We ran DFT-r2SCAN on barium zirconium titanium oxide (Ba4Zr3TiO12) (space group P4/mmm) (at 2 GPa) (remark: doubtful) and found that its harmonic average of the effective mass of holes over crystal directions is 1.464 m_0.
We ran DFT-r2SCAN on indium gallium aluminum arsenide (InGaAl5As7) (space group R3m) and found that its harmonic average of the effective mass of holes over crystal directions is 0.300 m_0, its Voigt–Reuss–Hill shear modulus is 42.17 GPa, its Young's modulus (Voigt–Reuss–Hill average) is 105.9 GPa, its elastic stiffness coefficient c11 is 136.0 GPa and its elastic stiffness coefficient c12 is 43.94 GPa.
When Mg2S3TeZn2 (space group Cm) is calculated with GLLB-SC (remark: doubtful), the harmonic average of the effective mass of holes over crystal directions is 0.461 m_0.
When CdF2 (space group Pnma) (+3% biaxial strain in the (010) plane) is calculated with BEEF-vdW (remark: doubtful), the harmonic average of the effective mass of holes over crystal directions is 6.493 m_0.